DFT results

tetradymite-type Bi2Te2Se (space group R-3m), Sb substituting for Bi, 1 in 14 / rVV10 / energy of substitution 0.29 eV
tetragonal Ni₃Ge (space group I4/mmm), (100) surface plane, 9.0 Å thick layer / HSE06 / mean density of states in a window of roughly ±0.2 eV centred on EF 0.385 states/eV per atom
tetragonal Ti₂MnFe (space group P4/mmm), (110) surface plane, 8.3 Å thick layer / r²SCAN (remark: doubtful) / net magnetic moment μ 0.60 μ_B/atom
trigonal FeCo₃Ni₈ (space group P3̄1m) / r2SCAN+rVV10 / formation energy per atom -0.03 eV atom⁻¹